First-principles data

At the r2SCAN level, KLaGeO4 (P4/nmm, tetragonal) shows a volume of 13.6 Å³ per atom.